Simulation summary

Within PET-OMAD-S (machine-learned potential), Ba3 S2 Se1 [P-3m1, no. 164] (remark: without LO-TO splitting) is found to have a highest-frequency Γ mode without LO–TO splitting of 224 cm-1.
Within PET-MAD-S 1.6 (machine-learned potential), Cd3 S4 Se1 Zn2 [Cm, no. 8] (remark: without LO-TO splitting) is found to have a highest-frequency Γ mode without LO–TO splitting of 316 cm-1.
WAlO4 [Cmmm] was studied in PBEsol (remark: without LO-TO splitting), where its highest-frequency Γ mode without LO–TO splitting equals 870 cm-1.
Br6 Cs2 K1 Mo1 [Fm-3m, no. 225] was studied in r2SCAN (remark: without LO-TO splitting), where its highest-frequency Γ mode without LO–TO splitting equals 223 cm-1.
Within r2SCAN+D3(BJ), F4 I1 N1 O1 [I4cm, no. 108] (pressurized to 3 GPa) (remark: without LO-TO splitting) is found to have a highest-frequency Γ mode without LO–TO splitting of 2300 cm-1.
CdBe3S3Se [Pmm2] (+1.5% uniaxial strain along [100]) was studied in HSE06 (remark: without LO-TO splitting), where its highest-frequency Γ mode without LO–TO splitting equals 614 cm-1.
Within HSE06, Fe1 Hf2 Mo1 [Fm-3m, no. 225] (remark: without LO-TO splitting) is found to have a highest-frequency Γ mode without LO–TO splitting of 193 cm-1.
Within r2SCAN, Al4 N1 P3 [Amm2, no. 38] (pressurized to 4 GPa) (remark: without LO-TO splitting) is found to have a highest-frequency Γ mode without LO–TO splitting of 593 cm-1.
Cu1 Pd2 Zn1 [C2/m, no. 12] was studied in r2SCAN (remark: without LO-TO splitting), where its highest-frequency Γ mode without LO–TO splitting equals 243 cm-1.
Br1 S2 Sb2 Sc1 Se2 [C2/m, no. 12] (+1% uniaxial deformation along [010]) was studied in HSE06+D3(BJ) (remark: without LO-TO splitting), where its highest-frequency Γ mode without LO–TO splitting equals 305 cm-1.
Br1 Cs1 H2 Sn1 [Cm, no. 8] was studied in HISS (remark: without LO-TO splitting), where its highest-frequency Γ mode without LO–TO splitting equals 1651 cm-1.
Sb2Te3 (antimony(III) telluride) [I41md, no. 109] was studied in LDA (remark: without LO-TO splitting), where its highest-frequency Γ mode without LO–TO splitting equals 166 cm-1. Experiment gives Sb2Te3 (rhombohedral) a highest zone-centre phonon of 165 cm⁻¹ (A1g mode).
Hf1 N2 Sc2 [R-3m, no. 166] was studied in rVV10 (remark: without LO-TO splitting), where its highest-frequency Γ mode without LO–TO splitting equals 487 cm-1.
Within r2SCAN, Hf1 N6 Y4 Zr1 [C2/m, no. 12] (ε_biax = -3.6% in the (001) plane) (remark: without LO-TO splitting) is found to have a highest-frequency Γ mode without LO–TO splitting of 610 cm-1.
Within BEEF-vdW, Cd1 Hg6 Te7 [R3m, no. 160] (remark: without LO-TO splitting) is found to have a highest-frequency Γ mode without LO–TO splitting of 135 cm-1.
Within PBEsol, Hg1 N6 [C2, no. 5] (fixed ZnN6 cell) (remark: without LO-TO splitting) is found to have a highest-frequency Γ mode without LO–TO splitting of 2176 cm-1.
Ge1 Hf2 O8 Sn1 [Cmmm, no. 65] was studied in r2SCAN (remark: without LO-TO splitting), where its highest-frequency Γ mode without LO–TO splitting equals 806 cm-1.
Cu1 In1 Ir1 Zr1 [F-43m, no. 216] was studied in r2SCAN (remark: without LO-TO splitting), where its highest-frequency Γ mode without LO–TO splitting equals 189 cm-1.
Within PBEsol, Ga4 P3 Sb1 [Amm2, no. 38] (fixed In4P3Sb cell) (remark: without LO-TO splitting) is found to have a highest-frequency Γ mode without LO–TO splitting of 271 cm-1.
Within r2SCAN+D4, Al1 As3 Ga3 P1 [Pmm2, no. 25] (ε_biax = +0.5% in the (001) plane) (remark: without LO-TO splitting) is found to have a highest-frequency Γ mode without LO–TO splitting of 422 cm-1.
Cd1 P1 Pt5 [P4/mmm, no. 123] was studied in PBEsol (remark: without LO-TO splitting), where its highest-frequency Γ mode without LO–TO splitting equals 336 cm-1.
In3 Lu6 N2 P1 [C2/m, no. 12] was studied in PET-OMat-S (machine-learned potential) (remark: without LO-TO splitting), where its highest-frequency Γ mode without LO–TO splitting equals 393 cm-1.
Bi2 Ca1 O1 S3 [Cm, no. 8] was studied in LDA (remark: without LO-TO splitting), where its highest-frequency Γ mode without LO–TO splitting equals 380 cm-1.
Ga1 Ge1 Ir2 Sr2 [P4mm, no. 99] was studied in PET-OMAD-S (machine-learned potential) (remark: without LO-TO splitting), where its highest-frequency Γ mode without LO–TO splitting equals 226 cm-1.
Ag1 In1 La6 Zn4 [I4/mmm, no. 139] was studied in PBEsol (remark: without LO-TO splitting), where its highest-frequency Γ mode without LO–TO splitting equals 139 cm-1.
cubic triniobium tin (-2% uniaxial deformation along [111]) was studied in PBEsol (remark: without LO-TO splitting), where its highest-frequency Γ mode without LO–TO splitting equals 213 cm-1.
Within r2SCAN, AgMn2InTe4 [I-42m] (-1.5% biaxial strain in the (001) plane) (remark: without LO-TO splitting) is found to have a highest-frequency Γ mode without LO–TO splitting of 189 cm-1.
Within r2SCAN, Cu3 Ge1 In2 [P6/mmm, no. 191] (fixed Ni3In2Ge cell) (remark: without LO-TO splitting) is found to have a highest-frequency Γ mode without LO–TO splitting of 284 cm-1.
Within HSE06, Ba2 Zn3 [R-3m, no. 166] (remark: without LO-TO splitting) is found to have a highest-frequency Γ mode without LO–TO splitting of 125 cm-1.
As2 Ga1 In3 N2 [Cm, no. 8] (+1% equibiaxial strain in (010), other strain components zero) was studied in r2SCAN (remark: without LO-TO splitting), where its highest-frequency Γ mode without LO–TO splitting equals 520 cm-1.
As3 Ga2 In1 [Imm2, no. 44] was studied in PBEsol (remark: without LO-TO splitting), where its highest-frequency Γ mode without LO–TO splitting equals 258 cm-1.
Au5 Ta1 [C2/m, no. 12] (pressurized to 9 GPa) was studied in PET-OMAD-S (machine-learned potential) (remark: without LO-TO splitting), where its highest-frequency Γ mode without LO–TO splitting equals 177 cm-1.